r2SCAN+rVV10 predicts that Ga substituting for Mo (Ga$_{\mathrm{Mo}}$) (next to 3 Se and 3 Te) in a sheet of TaMoSe$_{3}$Te (1 out of 6) has a calculated max. energy gap near E$_{F}$ of 0.328 eV and a calculated energy separation between the highest filled and lowest empty states of 0.000 eV.

DFT-HSE06 predicts that In$_{7}$P$_{6}$As [Cm] has a calculated max. energy gap near E$_{F}$ of 1.185 eV and a calculated energy separation between the highest filled and lowest empty states of 1.185 eV.